Simulation summary

## AlHfC2 [#123], -1.2% uniaxial deformation along [001]
r2SCAN results
remark: without LO-TO splitting
top optical phonon: 693 cm-1